We ran PET-MAD-S 1.6 (machine-learned potential) on Sn3SiGe4 (P3m1) (+3% uniaxial strain along [0001], other dimensions held) and found that its strain energy is 8.094 meV per atom and its axial stress under uniaxial loading (tensile positive) is 3.102 GPa.